DFT results

| Crystal | Symmetry | System | Functional | Result |
|---|---|---|---|---|
| Al5N2Sb3 | Imm2, orthorhombic | - | MS2 | density of states within about 0.2 eV of the Fermi level 0.164 states/eV per atom |
| Al3InN3P | Amm2, orthorhombic | - | LDA | density of states within about 0.2 eV of the Fermi level 0.112 states/eV per atom |
| Heusler AlCu2Ti | - | -1.6% biaxial strain parallel to (001) | LDA | density of states within about 0.2 eV of the Fermi level 0.401 states/eV per atom; mean Fermi velocity 5.091 10⁵ m/s; energy relative to the unstrained cell 2.328 meV/atom; mean in-plane stress, positive in tension -2.140 GPa |
| WZr2Si2 | P4/mbm, tetragonal | - | GGA-PBEsol | density of states within about 0.2 eV of the Fermi level 0.334 states/eV per atom; shear modulus (Hill average) 121.3 GPa; Young's modulus (Hill average) 298.2 GPa; elastic constant C11 349.6 GPa; elastic constant C12 119.0 GPa; elastic constant C13 117.2 GPa |